| Formula | Space group | Functional | Result |
|---|---|---|---|
| NiV2Se4 | P-3m1 | r²SCAN+rVV10 | density 6.33 g/cm³; energy above competing phases 170 meV/atom; cohesive energy 4.31 eV/atom; states at Fermi level 0.51 per eV per atom |
| Hf2InN | P63/mmc | HSE06 hybrid DFT | calculated band gap 0.0 eV |